We ran r²SCAN on Ni7Sn8 (P2/m) and found that its net magnetic moment μ is 0.00 μB/atom.
We ran r²SCAN on AuI4Rb2 (Pbam, No. 55) and found that its net magnetic moment μ is 0.00 μB/atom.
We ran r²SCAN+rVV10 on Ag2Au3 (P4/m) and found that its net magnetic moment μ is 0.00 μB/atom.
We ran r²SCAN+U on BrCrHoO4 (C2/m, No. 12) (remark: 4f moments left out) and found that its net magnetic moment μ is 0.00 μB/atom.